DFT results

[DFT (PBEsol)] a (001) superlattice of perovskite SrTiO3 and SrSnO3, 1 and 1 cation planes in turn, stress-free, space group P1, pseudocubic axes a ≤ b, single domain at 0 K and fixed strain (remark: the same calculation in r2SCAN+rVV10 missed its lab check; functionals disagree on how polar it is; the cell is polar, so this may be a frozen ferroelectric's response; its symmetry isn't settled; omits the quantum motion that keeps real SrTiO3 non-polar): smallest principal component of the static permittivity tensor = 29.7, second-largest principal static dielectric constant = 57.1, static dielectric constant εs (largest principal component) = 87.5
[r²SCAN+rVV10 with PBEsol's Born charges and ε∞] rutile TiO2 with 1 Si for Ti in 8 formula units, (110) film clamped to the lattice of MoO2, space group Cm, the ideal rutile cell's axes a ≤ b, single domain at 0 K and fixed strain (remark: this method missed its lab check; for one orientation of the dopants; the cell is polar, so this may be a frozen ferroelectric's response; undoped rutile TiO2 comes out much too soft): smallest principal component of the static permittivity tensor = 40.2, second-largest principal static dielectric constant = 65.6, static dielectric constant εs (largest principal component) = 67.5
[r²SCAN+rVV10 with PBEsol's Born charges and ε∞] rutile TiO2 with 2 Ga for Ti and 1 O vacancy in 8 formula units, lowest arrangement found, (101) film clamped to the lattice of MoO2, space group P1, the ideal rutile cell's axes, single domain at 0 K and fixed strain (remark: this method missed its lab check; for one orientation of the dopants; undoped rutile TiO2 comes out much too soft): smallest principal component of the static permittivity tensor = 48.3, second-largest principal static dielectric constant = 62.6, static dielectric constant εs (largest principal component) = 117
[DFT (PBEsol)] rutile TiO₂ with 1 Al_Ti and 1 H_i per 8-f.u. cell, single-domain (110) film at 0 K, biaxial strain of +2%, lowest-energy atomic arrangement found, space group P1, ideal rutile basis with a ≤ b, constant-strain values (remark: the same calculation in r2SCAN+rVV10 missed its lab check; the cell is polar, so this may be a frozen ferroelectric's response; undoped rutile TiO2 comes out much too soft): smallest principal component of the static permittivity tensor = 70.6, second-largest principal static dielectric constant = 104, static dielectric constant εs (largest principal component) = 232
[DFT (PBEsol)] perovskite cell of 4 SrTiO₃ units with 1 of its strontium atoms replaced by barium, stress-free, space group Pm, pseudocubic axes a ≤ b ≤ c, single domain at 0 K and fixed strain (remark: the same calculation in r2SCAN+rVV10 missed its lab check; a lower form of the perovskite cell exists; functionals disagree over twofold along one direction; the cell is polar, so this may be a frozen ferroelectric's response; omits the quantum motion that keeps real SrTiO3 non-polar): smallest principal component of the static permittivity tensor = 91.8, second-largest principal static dielectric constant = 178, static dielectric constant εs (largest principal component) = 402
[r²SCAN+rVV10 with PBEsol's Born charges and ε∞] rutile TiO2 with 2 Y for Ti and 1 O vacancy in 8 formula units, lowest arrangement found, (101) film clamped to the lattice of IrO2, space group P1, the ideal rutile cell's axes, single domain at 0 K and fixed strain (remark: this method missed its lab check; the rutile cell is partly reconstructed; the cell is polar, so this may be a frozen ferroelectric's response; undoped rutile TiO2 comes out much too soft): smallest principal component of the static permittivity tensor = 20.1, second-largest principal static dielectric constant = 34.6, static dielectric constant εs (largest principal component) = 64.3
[DFT (PBEsol)] KNbO₃ perovskite, (001) film at +3% biaxial strain, space group Amm2, pseudocubic axes a ≤ b, single domain at 0 K and fixed strain (remark: the same calculation in r2SCAN+rVV10 missed its lab check; the cell is polar, so this may be a frozen ferroelectric's response): smallest principal component of the static permittivity tensor = 13.5, second-largest principal static dielectric constant = 20.4, static dielectric constant εs (largest principal component) = 59.3
[DFT-LDA] rutile phase of TiO₂, (110) film strained 50% of the way to the lattice of RhO2, space group Cmm2, the ideal rutile cell's axes a ≤ b, single domain at 0 K and fixed strain (remark: the same calculation in r2SCAN+rVV10 missed its lab check; functionals disagree on how polar it is; the cell is polar, so this may be a frozen ferroelectric's response; its symmetry isn't settled; undoped rutile TiO2 comes out much too soft): smallest principal component of the static permittivity tensor = 205, second-largest principal static dielectric constant = 456, static dielectric constant εs (largest principal component) = 6940
[DFT (PBEsol)] SrSnO₃ perovskite, epitaxial (110) film, in-plane biaxial strain of -2%, orthorhombic Pnma, pseudocubic a ≤ b, monodomain, 0 K, strain held fixed (remark: not checked against measurements): smallest principal component of the static permittivity tensor = 14.4, second-largest principal static dielectric constant = 14.7, static dielectric constant εs (largest principal component) = 16.4
[r²SCAN+rVV10 with PBEsol's Born charges and ε∞] Ruddlesden-Popper Sr5Ti4O13, (001) film at +0.5% biaxial strain, space group Ccc2, the ideal Ruddlesden-Popper cell's axes a ≤ b, single domain at 0 K and fixed strain (remark: this method missed its lab check; functionals disagree on whether it's polar; the cell is polar, so this may be a frozen ferroelectric's response; its symmetry isn't settled): smallest principal component of the static permittivity tensor = 45.0, second-largest principal static dielectric constant = 482, static dielectric constant εs (largest principal component) = 880
[r²SCAN+rVV10 with PBEsol's Born charges and ε∞] Al-substituted perovskite SrHfO₃ (1 Al_Hf + 1 H_i per 8 f.u.), stress-free P1 cell, most stable ordering found, pseudocubic frame with a ≤ b ≤ c, single-domain state at 0 K, strain held fixed (remark: this method missed its lab check): smallest principal component of the static permittivity tensor = 23.0, second-largest principal static dielectric constant = 24.5, static dielectric constant εs (largest principal component) = 36.4
[DFT (PBEsol)] rutile-structured TiO₂ with 2 aluminum substituted for titanium and 1 missing oxygen atom per 16 formula units, lowest arrangement found, (100) film at 0% biaxial strain, space group Cm, the ideal rutile cell's axes, single domain at 0 K and fixed strain (remark: the same calculation in r2SCAN+rVV10 missed its lab check; functionals give different space groups; undoped rutile TiO2 comes out much too soft): smallest principal component of the static permittivity tensor = 71.1, second-largest principal static dielectric constant = 153, static dielectric constant εs (largest principal component) = 283
[DFT-LDA] Ruddlesden-Popper Ca3Ti2O7, (001) film at -2% biaxial strain, space group Cmc21, the ideal Ruddlesden-Popper cell's axes a ≤ b, single domain at 0 K and fixed strain (remark: the same calculation in r2SCAN+rVV10 missed its lab check; the cell is polar, so this may be a frozen ferroelectric's response): smallest principal component of the static permittivity tensor = 27.9, second-largest principal static dielectric constant = 64.9, static dielectric constant εs (largest principal component) = 66.8
[r²SCAN+rVV10 with PBEsol's Born charges and ε∞] SrTiO₃ perovskite, (110) film at +3% biaxial strain, space group Cc, pseudocubic axes a ≤ b, single domain at 0 K and fixed strain (remark: this method missed its lab check; the cell is polar, so this may be a frozen ferroelectric's response; omits the quantum motion that keeps real SrTiO3 non-polar): smallest principal component of the static permittivity tensor = 42.2, second-largest principal static dielectric constant = 79.6, static dielectric constant εs (largest principal component) = 126
[DFT-LDA] TiO₂ in the rutile structure with Ge occupying 1 of the Ti sites in 8 formula units, (101) film coherently strained to RuO₂, space group P1̄, ideal rutile axes, single domain, T = 0 K, constant strain (remark: the same calculation in r2SCAN+rVV10 missed its lab check; undoped rutile TiO2 comes out much too soft): smallest principal component of the static permittivity tensor = 99.1, second-largest principal static dielectric constant = 131, static dielectric constant εs (largest principal component) = 159
[r²SCAN+rVV10 with PBEsol's Born charges and ε∞] rutile-structured TiO₂ with 2 yttrium substituted for titanium and 1 missing oxygen atom per 8 formula units, single-domain (110) film held at 0% biaxial strain, 0 K, fixed cell, most favorable configuration found, Imm2 (No. 44), ideal rutile coordinate system with a ≤ b (remark: this method missed its lab check; for one orientation of the dopants; undoped rutile TiO2 comes out much too soft): smallest principal component of the static permittivity tensor = 13.6, second-largest principal static dielectric constant = 44.5, static dielectric constant εs (largest principal component) = 45.1